Calculated properties

At the PBEsol ΔSCF on HSE06 geometries level, an O atom (bonded to 3 Al at 1.71 to 1.86 Å; 5.0 Å from the defect's centre; 5.1 Å into the amorphous Al2O3 from the interface at the Ga face (0001) of Al0.25Ga0.75N) at an O vacancy (charge 0; 3.6 Å into the amorphous Al2O3 from the interface at the Ga face (0001) of Al0.25Ga0.75N) in a stack of Al₀.₂₅Ga₀.₇₅N(0001)–Al₂O₃ interface structure (remark: atoms' shifts narrowly missed their lab check; one small model of the interface; the glass has partly ordered) shows a core-level O 1s binding-energy shift (relative to the mean line inside the amorphous Al2O3 without the defect) of -0.43 eV, an initial-state part of the O 1s shift (relative to the mean line inside the amorphous Al2O3 without the defect) of -0.67 eV and a final-state (screening) part of the O 1s shift (relative to the mean line inside the amorphous Al2O3 without the defect) of 0.24 eV.